At the BEEF-vdW level, S_P in CeRu2P2 (I4/mmm, #139) (1 in 10) shows a substitution energy of 0.87 eV.
According to PBEsol, Sb substituting for Ti in a sheet of HfZrTi2S8 (1 in 6) has a work function Φ of 5.99 eV.
According to PET-MAD-S 1.6 (machine-learned potential), a neutral Hf vacancy in trigonal Hf-Au-Al compound HfAuAl (P31m, No. 157) (27-atom cell, chemical potentials of the pure elements) has a defect formation enthalpy ΔH$_f$ of 2.38 eV.
At the PET-OMat-S (machine-learned potential) level, monoclinic Fe-Mn-Ni compound Fe$_5$Mn$_2$Ni$_5$ (C2/m, No. 12) shows a Hill shear modulus of 85.62 GPa, a Hill Young's modulus E$_H$ of 200.7 GPa, a maximum zone-centre vibrational frequency of the computational cell of 272.6 cm-1, a ν$_H$ of 0.172, a polycrystalline P-wave velocity of 5.072 km/s and a S-wave velocity of the polycrystalline material of 3.191 km/s.